Al4GaAsSb4 (#160), (11-20)-oriented surface, t_film = 4.3 Å by vdW-DF3-opt2 -> ionization energy 5.36 eV
Pt8Hf (#139) by BLYP -> DOS near EF (about ±0.4 eV) 0.857 states/eV per atom
ZrHf3C2N2 (#160), B_{C} center (next to 3 Hf and 3 Zr), 1 in every 8 substituted by DFT-r2SCAN -> a-axis lattice constant 3.261 angstrom, unit-cell parameter c 31.99 angstrom, mean distance between the dopant and its 6 nearest neighbours 2.314 angstrom, per-atom volume change ΔV/V0 0.722 %
CuCo4Ta (#216) by DFT-HSE06 (remark: doubtful: the run may have ended in a false, metastable or unconverged electronic or spin state) -> DOS near EF (about ±0.4 eV) 0.496 states/eV per atom, spin polarization around the Fermi energy -34.05 %, maximum atom-resolved spin moment 1.936 Bohr magnetons